DFT results

Within PBEsol, Zr3Zn2Sn (P4/mmm) is found to have a DOS near EF (about ±0.4 eV) of 0.764 states/eV per atom and a Γ-point frequency of the computational cell's topmost phonon branch of 236.3 cm^-1. AlB2-type VB2 was studied in HSE06, where its DOS near EF (about ±0.4 eV) equals 0.293 states/eV per atom. Within optB88-vdW, HfTi5Mo2Ga4 (C2/m) (+2.4% biaxial strain in the (001) plane) is found to have a DOS near EF (about ±0.4 eV) of 0.668 states/eV per atom. Within optB88-vdW, La2 Ni1 Pt1 Si2 (Pc) is found to have a DOS near EF (about ±0.4 eV) of 0.729 states/eV per atom. Within LDA, Cu1 Ga1 Ni3 Zr1 (R3m) is found to have a DOS near EF (about ±0.4 eV) of 0.715 states/eV per atom. Bi1 In2 Ni2 Sb1 (P-4m2) was studied in LDA, where its DOS near EF (about ±0.4 eV) equals 0.453 states/eV per atom and its Γ-point frequency of the computational cell's topmost phonon branch equals 193.3 cm^-1. Within PBEsol+SOC, Ni2MnCu (C2/c) (remark: not the ground state) is found to have a DOS near EF (about ±0.4 eV) of 0.995 states/eV per atom, a largest local magnetic moment (spin contribution) of 3.328 μ_B and a maximum absolute local orbital moment of 0.042 μ_B. BeCdSn2Sb2As2 (Fmm2) was studied in revTPSS, where its DOS near EF (about ±0.4 eV) equals 0.121 states/eV per atom.